Simulation summary

At the HSE06 hybrid DFT level, a neutral Te interstitial in Mg2CdHgTe4 (I-4) (32-atom cell) shows a computed widest gap near the Fermi level of 1.201 eV and a computed gap between filled and empty levels of 1.201 eV.
According to HSE06 hybrid DFT, the (001) surface of TiTa2Nb6 (C2/m) (15.1 Å film) (remark: doubtful: it includes the strain energy of another functional's geometry) has a surface energy of 2.72 J/m2.
At the DFT-LDA level, ordered HfS1.5Se0.5 (P2_1/m) (remark: doubtful: it includes the strain energy of another functional's geometry) shows a formation energy of -1.60 eV/atom.
According to DFT (PBEsol), the (11-20) surface plane of ordered TiW0.5Mo0.5C2 (R3m) (4.6 Å slab) has a work function of 4.39 eV.
According to r2SCAN meta-GGA, the (110) surface plane of Al4Cu5 (I4/mmm) (16.7 Å slab) has a work function of 4.49 eV.
According to DFT-LDA, AuAgBa2As2 (P-6m2) has a density of states within about 0.2 eV of the Fermi level of 0.053 states/eV per atom.
At the EAM (force field) level, FeCoPt (P-6m2) shows a volume of 11.8 Å³/atom.
At the mBEEF level, Ni2CuTi5 (I4/mmm) (remark: doubtful: the cell and its end members may not have kept one structure) shows an energy of mixing from Ti5Ni3 and Ti5Cu3 in the Im-3m structure of 4.877 meV/atom.
At the r2SCAN meta-GGA level, Pd2PtZr (P4/mmm) (remark: doubtful: the average over energy may be far from the value at the Fermi level itself, and can even change the other way) shows a density of states within about 0.4 eV of the Fermi level of 0.458 states/eV per atom.
According to HSE06 hybrid DFT, ordered BeMg2Te0.5SeS1.5 (Cm) has a density of 3.068 g/cm³, a mean distance to the nearest neighbour of 2.361 Å, a lattice constant a of 20.92 Å, a lattice constant b of 3.962 Å, a lattice constant c of 6.861 Å and a β of the conventional cell of 108.9 °.
At the r2SCAN+rVV10 level, Ni(Mg) (site 1 of 2) in Sc9Mg3O2 (P-3m1) (on 1 of 6 sublattice sites) shows a density of states within about 0.4 eV of the Fermi level of 0.893 states/eV per atom.
According to vdW-DF-cx, YIn2Sc3Pd6 (Immm) has a density of states within about 0.4 eV of the Fermi level of 0.574 states/eV per atom.
At the DFT (PBEsol) level, Cu(Pt) in Ga2PtIrLa (Cmme) (on 1 of 6 sublattice sites) shows a lattice constant a of 6.083 Å, a lattice constant b of 6.079 Å, a lattice constant c of 10.09 Å, a mean distance from the doped site to its 5 nearest neighbours of 2.447 Å and a change in volume per atom of -0.727 %.
According to r2SCAN meta-GGA, Sc5AsSe5 (C2/m) has a shortest distance between two atoms of 2.655 Å.
At the DFT (PBEsol) level, the (11-20) surface plane of ZnGaInO4 (R3m) (6.6 Å slab) shows a computed smallest direct gap of 1.693 eV. In experiments on bulk ZnGaInO4 (R-3m), the band gap is 3.5 eV (single crystal).
According to WC, GaPt9V2 (P4/mmm) (remark: doubtful: it includes the strain energy of another functional's geometry) has a formation energy of -0.48 eV/atom.